Computed values

compound; space group; system; functional; N(E) within ~0.2 eV of EF [states/eV per atom]
ZnZr2 (100) surface; I4/mmm; d_slab = 4.9 Å; DFT-LDA; 1.250